r2SCAN run on reduced-density amorphous InGaZnO4 (ρ = 4.75 g cm⁻³), Ga atom (bonded to 4 O; 3.53 Å from the defect) at an O vacancy holding one H (charge +1; as H on metal; the missing O was bonded to 1 In, 2 Ga and 1 Zn; nearest metals Ga at 1.9 Å, Ga at 2.2 Å, In at 2.3 Å, Zn at 2.5 Å and Ga at 3.0 Å) (remark: not checked against measurements; a learned potential made the glass; without the cell's charged background, about 0.2 eV higher per unit of positive charge; with the core hole its sign may differ) finished: Ga 1s binding energy shift without final-state effects, relative to the Ga average in the defect-free film = -0.01 eV, defect-induced initial-state shift in the Ga 1s binding energy of the same atom = 0.09 eV
transition-state theory on ωB97M-V//r²SCAN+rVV10 run on amorphous SiO2 with 4.1 OH per nm², carrying the product of O-H* + Mo(PhEt)2 → O-Mo(PhEt)(PhEt·H)*, reaction Mo(PhEt)(PhEt·H)* + H2 → Mo(PhEt·H)(H2)* + PhEt (with the co-reactant's H-H bond parted), 1.45 nm² cell, gas at 10 Pa (remark: not checked against measurements; a lower path may exist; a structure isn't fully relaxed; one patch of a glass that a learned potential made; the adsorbed product is no minimum; the precursor's own reaction is doubtful; the slab has a lower form; with estimated vibrations) finished: log10 of the net rate per site in s⁻¹ at 150 °C, for this reaction in the absence of competing ones = -18.4, log10 of the net rate per site in s⁻¹ at 250 °C, for this reaction in the absence of competing ones = -13.4, log10 of the net rate per site in s⁻¹ at 350 °C, for this reaction in the absence of competing ones = -10.0, log10 of the net rate per site in s⁻¹ at 450 °C, for this reaction in the absence of competing ones = -7.6
r²SCAN+rVV10 run on T-phase (P42/nmc) HfO2 (101) film with 3 layers of metal ions and vacuum on both sides, (a, b, c) = (3.6, 3.6, 5.2) Å for indexing, 2:1 F-for-O exchange on both faces, 4 O replaced per face per 45 Å² cell (remark: not checked against measurements; it may have no barrier to the lower form; only metastable) finished: E_surf (mean of both faces, relative to the crystal and free HF and H2O at 0 K) = -0.66 J m⁻², energy with respect to the bulk monoclinic (P21/c) phase and isolated HF and H2O molecules at 0 K = -179.6 meV per cation, reaction energy relative to the bare film per O replaced by 2 F, consuming HF and releasing H2O (negative if favorable) = -1.537 eV, energy relative to the most stable structure found for this film = 189 meV per cation, absolute vacuum-level difference between the two surfaces = 0.00 eV, ionisation energy minus that of the adsorbate-free film (taken from the bulk valence band edge, mean of both sides) = 2.86 eV
RPBE//rev-vdW-DF2 run on elementary step CH3C(C)CHC(C)CH3* + * → CH3C(C)CHC(C)CH2* + H* on Ru(0001) finished: transition-state energy relative to the adsorbed reactant = 1.23 eV